formula & space group & system & method & formation energy in BEEF-vdW [eV per atom] & spread of the formation energy over BEEF-vdW's ensemble [eV per atom] & spread of the energy above the mixture of its competing phases [meV per atom] & share of the ensemble in which it lies below the mixture of its competing phases [%] \\
\hline
InMo$_{2}$Ti$_{2}$ & I4/mmm & compare: mixture & BEEF-vdW & -0.124 & 0.043 & 9 & 0.00 \\
Mg2HfN2 & P-3m1 & compare: mixture & BEEF-vdW & -1.014 & 0.202 & 9 & 0.00 \\